Calculated properties

According to DFT-r2SCAN, MnPd6In3 (P21/m, monoclinic) has a Fermi-level density of states of 0.31 per eV per atom. According to DFT-r2SCAN, Ta4Nb2C5 (C2/m, monoclinic) has a Fermi-level density of states of 0.33 per eV per atom. According to DFT-r2SCAN, Sc2Mn2Sn2C (C2/m) has a Fermi-level density of states of 0.37 per eV per atom. According to DFT-r2SCAN, Sc4Pt2AgAu (R-3m, rhombohedral) has a Fermi-level density of states of 0.65 per eV per atom. At the DFT-r2SCAN level, Zr2VAg (P4/mmm, tetragonal) shows a Fermi-level density of states of 0.78 per eV per atom. According to DFT-r2SCAN, MnIr4Al3 (I4/mmm, tetragonal) has a Fermi-level density of states of 0.16 per eV per atom. At the DFT-r2SCAN level, Mg5InSn3 (P63/mcm) shows a Fermi-level density of states of 0.36 per eV per atom. According to DFT-r2SCAN, ZrCr2 (I41/amd, tetragonal) has a Fermi-level density of states of 0.76 per eV per atom. At the DFT-r2SCAN level, In13Sn3 (Amm2) shows a Fermi-level density of states of 0.45 per eV per atom. At the DFT-r2SCAN level, BaMoCoP2 (I-4m2, tetragonal) shows a Fermi-level density of states of 0.64 per eV per atom. According to DFT-r2SCAN, La5In4Ge (P4/mmm, tetragonal) has a Fermi-level density of states of 0.49 per eV per atom. According to DFT-r2SCAN, La8IrPt2C (P2/m, monoclinic) has a Fermi-level density of states of 0.96 per eV per atom. According to DFT-r2SCAN, ScFeRh14 (P4/mmm, tetragonal) has a Fermi-level density of states of 1.08 per eV per atom. At the DFT-r2SCAN level, Sr2InSnO6 (P21/c, monoclinic) shows a Fermi-level density of states of 0.67 per eV per atom. According to DFT-r2SCAN, CaCo3Rh3As4 (P-6m2, hexagonal) has a Fermi-level density of states of 0.41 per eV per atom. At the DFT-r2SCAN level, PtAuSn4 (P4/mmm, tetragonal) shows a Fermi-level density of states of 0.39 per eV per atom. According to DFT-r2SCAN, Pd5Cu4Au4 (I4/m, tetragonal) has a Fermi-level density of states of 0.38 per eV per atom. According to DFT-r2SCAN, Mg2Pd9Sb (P4/mmm) has a Fermi-level density of states of 0.82 per eV per atom. According to DFT-r2SCAN, Ba3LaTc2O9 (P63/mmc, hexagonal) has a Fermi-level density of states of 0.44 per eV per atom. At the DFT-r2SCAN level, NbRhP2 (Pnma, orthorhombic) shows a Fermi-level density of states of 0.37 per eV per atom. At the DFT-r2SCAN level, Sr2CoPtN (P4/mmm, tetragonal) shows a Fermi-level density of states of 0.035 per eV per atom. According to DFT-r2SCAN, YFeGa2 (Cmmm, orthorhombic) has a Fermi-level density of states of 0.46 per eV per atom. At the DFT-r2SCAN level, Y4ScIn (P21/m, monoclinic) shows a Fermi-level density of states of 0.82 per eV per atom. According to DFT-r2SCAN, V2MoRh9 (R3m, rhombohedral) has a Fermi-level density of states of 0.60 per eV per atom. According to DFT-r2SCAN, TiCuSi2 (P4/nmm, tetragonal) has a Fermi-level density of states of 0.47 per eV per atom. At the DFT-r2SCAN level, LaFeCuSi2 (I-4m2, tetragonal) shows a Fermi-level density of states of 0.46 per eV per atom. At the DFT-r2SCAN level, Fe3Pt7 (C2/m, monoclinic) shows a Fermi-level density of states of 0.54 per eV per atom. At the DFT-r2SCAN level, SrRhSi2 (Cmcm, orthorhombic) shows a Fermi-level density of states of 0.32 per eV per atom. According to DFT-r2SCAN, CaScMg6 (P4/mmm, tetragonal) has a Fermi-level density of states of 0.70 per eV per atom. At the DFT-r2SCAN level, PtCu4Ga (P-3m1, trigonal) shows a Fermi-level density of states of 0.32 per eV per atom. At the DFT-r2SCAN level, Ta4InC3 (P63/mmc, hexagonal) shows a Fermi-level density of states of 0.33 per eV per atom. According to DFT-r2SCAN, Zr2Co2Au (P4/mbm, tetragonal) has a Fermi-level density of states of 0.62 per eV per atom.